PET-MAD-S 1.6 (machine-learned potential) predicts that a (001) slab of Pb8Te [I4/mmm] (film 10.0 angstroms in thickness) has a surface formation energy of 0.26 J/m^2.
LDA predicts that a (110) slab of NbNi [P4/mmm] (film 9.6 angstroms in thickness) (remark: doubtful: it includes the strain energy of another functional's geometry) has a surface formation energy of 2.61 J/m^2.
r²SCAN+SOC predicts that the (100) surface of Ta2Nb4CN5 [C2/m] (16.9 Å film) has a surface formation energy of 2.60 J/m^2.
HSE06 predicts that the (110) surface of PtAl3 [Pnma] (7.6 Å film) (remark: doubtful: it includes the strain energy of another functional's geometry) has a surface formation energy of 1.27 J/m^2.
vdW-DF2 gives a (100) slab of Ni2Cu13 [P-1] (film 8.1 angstroms in thickness) (remark: doubtful: it includes the strain energy of another functional's geometry) a surface formation energy of 1.40 J/m^2.
PET-OMAD-S (machine-learned potential) predicts that a (001) slab of YCu4 [I4/mmm] (film 4.4 angstroms in thickness) has a surface formation energy of 1.18 J/m^2.
r2SCAN predicts that a (010) slab of NbCoAs [Pnma] (film 3.7 angstroms in thickness) has a surface formation energy of 1.81 J/m^2.
HSE06 predicts that a (001) slab of W4AlSe8 [F-43m] (film 5.1 angstroms in thickness) (remark: doubtful: it includes the strain energy of another functional's geometry) has a surface formation energy of 0.33 J/m^2.
PET-OMat-S (machine-learned potential) gives a (11-20) slab of Y2PTe [P6_3/mmc] (film 8.1 angstroms in thickness) a surface formation energy of 1.08 J/m^2.
PBEsol gives a (11-20) slab of LiRaFeF6 [P312] (film 5.3 angstroms in thickness) a surface formation energy of 0.36 J/m^2.
r2SCAN gives a (100) slab of Ga5N2P2As [Imm2] (film 7.3 angstroms in thickness) a surface formation energy of 0.85 J/m^2.
r²SCAN+D4 gives a (100) slab of Mg2CdS2Se [Cmc2_1] (film 6.2 angstroms in thickness) (remark: doubtful: it includes the strain energy of another functional's geometry) a surface formation energy of 0.70 J/m^2.
r²SCAN+SOC predicts that a (110) slab of ZrTa5Nb4 [P4/mmm] (film 9.3 angstroms in thickness) (remark: doubtful: it includes the strain energy of another functional's geometry) has a surface formation energy of 2.23 J/m^2.
r2SCAN gives a (010) slab of Ga3AlAs2Sb2 [Cm] (film 4.2 angstroms in thickness) a surface formation energy of 0.47 J/m^2.
HISS+SOC gives a (100) slab of ordered InP0.6Sb0.4 [C2] (film 4.8 angstroms in thickness) (remark: doubtful: it includes the strain energy of another functional's geometry) a surface formation energy of 0.96 J/m^2.
HSE06 gives a (010) slab of Ba2AgCu [P2_1/m] (film 4.6 angstroms in thickness) (remark: doubtful: it includes the strain energy of another functional's geometry) a surface formation energy of 0.40 J/m^2.